Computed values

Ba2LaZrO6 (space group C2/m) / r2SCAN (remark: metallic, and in good metals electrons carry most of the heat) / Pugh ratio (K/G): 2.52 / longitudinal wave speed c_L: 5.19 km s⁻¹ / S-wave velocity V_S: 2.64 km s⁻¹ / mean sound velocity v_m: 2.96 km s⁻¹ / Θ_D: 344 K / κ_ph,min: 0.89 W/m-K
triclinic Er(IO3)3·2H2O (space group P-1, #2) / r2SCAN+rVV10 / Pugh ratio (K/G): 1.85 / longitudinal wave speed c_L: 3.69 km s⁻¹ / S-wave velocity V_S: 2.07 km s⁻¹ / mean sound velocity v_m: 2.30 km s⁻¹ / Θ_D: 298 K / κ_ph,min: 0.82 W/m-K